{"compound": "RbInS2", "space_group": "I-4m2, No. 119", "method": "PET-OMAD-S (machine-learned potential)", "shear modulus (Hill average) [GPa]": 16.96, "Young's modulus (Hill average) [GPa]": 43.55, "elastic constant C11 [GPa]": 76.91, "elastic constant C12 [GPa]": 7.49, "elastic constant C13 [GPa]": 19.11, "elastic constant C33 [GPa]": 57.33}
{"compound": "ScYAuAg", "space_group": "F-43m, No. 216", "method": "PET-OMAD-S (machine-learned potential)", "shear modulus (Hill average) [GPa]": 23.98, "Young's modulus (Hill average) [GPa]": 65.93, "elastic constant C11 [GPa]": 115.1, "elastic constant C12 [GPa]": 74.12, "elastic constant C44 [GPa]": 26.64, "Poisson's ratio (Hill average)": 0.375}
{"compound": "ScPt5Si", "space_group": "P4/mmm", "method": "MACE-MPA-0 (machine-learned potential)", "shear modulus (Hill average) [GPa]": 75.99, "Young's modulus (Hill average) [GPa]": 202.1, "elastic constant C11 [GPa]": 275.2, "elastic constant C12 [GPa]": 174.4, "elastic constant C13 [GPa]": 143.3, "elastic constant C33 [GPa]": 310.8}
{"compound": "ordered RuTa0.5Nb0.5N2", "space_group": "P3m1, No. 156", "method": "SevenNet-l3i5 (machine-learned potential)", "remark": "doubtful: it relaxed to a cell whose proportions differ from the given one's by over 8%", "shear modulus (Hill average) [GPa]": 25.16, "Young's modulus (Hill average) [GPa]": 72.68, "elastic constant C11 [GPa]": 232.0, "elastic constant C12 [GPa]": 166.7, "elastic constant C13 [GPa]": 237.8, "elastic constant C33 [GPa]": 449.4}
{"compound": "ordered ZnS0.5Se0.25Te0.25", "space_group": "Pm, No. 6", "method": "Stillinger-Weber (force field)", "shear modulus (Hill average) [GPa]": 35.48, "Young's modulus (Hill average) [GPa]": 93.54, "Poisson's ratio (Hill average)": 0.318, "longitudinal speed of sound in a polycrystal [km/s]": 5.250, "transverse speed of sound in a polycrystal [km/s]": 2.711, "elastic Debye temperature [K]": 318.3}
{"compound": "ScSnTe", "space_group": "P4/nmm, No. 129", "method": "PET-OMat-S (machine-learned potential)", "shear modulus (Hill average) [GPa]": 31.93, "Young's modulus (Hill average) [GPa]": 80.41, "elastic constant C11 [GPa]": 103.4, "elastic constant C12 [GPa]": 45.82, "elastic constant C13 [GPa]": 30.02, "elastic constant C33 [GPa]": 87.21}
{"compound": "Y2W2Se9", "space_group": "P-1, No. 2", "method": "DFT (PBEsol)", "shear modulus (Hill average) [GPa]": 18.66, "Young's modulus (Hill average) [GPa]": 48.03, "Poisson's ratio (Hill average)": 0.287, "longitudinal speed of sound in a polycrystal [km/s]": 3.089, "transverse speed of sound in a polycrystal [km/s]": 1.689}
{"compound": "CsKHgSe2", "space_group": "I-4m2, No. 119", "method": "DFT (PBEsol)", "shear modulus (Hill average) [GPa]": 4.73, "Young's modulus (Hill average) [GPa]": 12.99, "elastic constant C11 [GPa]": 33.37, "elastic constant C12 [GPa]": 19.00, "elastic constant C13 [GPa]": 10.30, "elastic constant C33 [GPa]": 18.85}